With optB88-vdW//rev-vdW-DF2, we obtain for the reaction MoCp(CO)2(NO)* → MoCp(CO)(NO)* + CO* on Mo(110) precovered with 9.1 CO per nm² (1.75 nm² cell) (remark: the same calculation in rev-vdW-DF2 missed its lab check on clean surfaces' barriers; the barrier may be too high, as the path starts above the reactants' lowest state; any barrier to entering the layer is left out) a transition-state energy relative to the gas-phase reactant of -3.34 eV. Calculations on the elementary step Ir(acac)(CO)$_{2}$* → Ir(CH$_{3}$C(O)CC(CH$_{3}$)O)(CO)$_{2}$* + H* on CO-precovered Ir(211) (7.7 CO/nm²) (1.82 nm² cell, acac: acetylacetonate) with rev-vdW-DF2 (remark: this method missed its lab check on clean surfaces' barriers; the barrier may be far too high, as the path may not begin at the reactant's lowest pose) yield a transition-state energy relative to the gas-phase reactant of -1.28 eV and a ΔE$_{TS}$ relative to the clean surface (gas-phase reference for both) of 2.03 eV. With r²SCAN+rVV10//rev-vdW-DF2, we obtain for the loss of one F atom from adsorbed RuF5 to the Ru(0001) surface, leaving RuF4* and F*, at a zinc precoverage of 15.7 atoms per nm² (lateral cell area: 1.02 nm²) (remark: the same calculation in rev-vdW-DF2 missed its lab check on clean surfaces' barriers) a transition-state energy relative to the gas-phase reactant of -3.17 eV and a ΔE$_{TS}$ relative to the clean surface (gas-phase reference for both) of 1.35 eV. With r²SCAN+rVV10//rev-vdW-DF2, we obtain for the reaction HCOOH* → COOH* + H* on Rh(111) precovered with 2.5 Me-amd per nm² (1.57 nm² cell, Me-amd: N,N'-dimethylacetamidinate) (remark: the same calculation in rev-vdW-DF2 missed its lab check on clean surfaces' barriers; the barrier may be too high, as the path starts above the reactants' lowest state; any barrier to entering the layer is left out; the slab's lower magnetic state isn't used) a transition-state energy relative to the gas-phase reactant of -0.75 eV.